Computed values

binary-encounter-Bethe (BEB) theory on G0W0 levels//ωB97X-D3(BJ) run on gaseous BMe(OMe), name: methoxo(methyl)boron (remark: not checked against measurements) finished: σ_ion (total, electron impact, 8 eV) = 0.0539 Å², σ_ion (total, electron impact, 10 eV) = 0.324 Å², σ_ion (total, electron impact, 12 eV) = 0.564 Å², σ_ion (total, electron impact, 15 eV) = 1.35 Å², σ_ion (total, electron impact, 20 eV) = 3.45 Å², σ_ion (total, electron impact, 30 eV) = 6.63 Å²
harmonic transition-state theory on r2SCAN+rVV10//rev-vdW-DF2 run on CHCHCCHCHCHCCO* → CHCHCCHCHCHC* + CO* on Rh(100) (remark: the same calculation in rev-vdW-DF2 missed its lab check on barriers) finished: log₁₀ of the forward rate constant kf (s⁻¹) at 200 °C = 7.1, log₁₀ of the forward rate constant kf (s⁻¹) at 300 °C = 8.2, log₁₀ of the forward rate constant kf (s⁻¹) at 400 °C = 9.0, log₁₀(k_−1/s⁻¹), reverse step, per site with θ = 1 for each reacting adsorbate, T = 300 °C = 0.4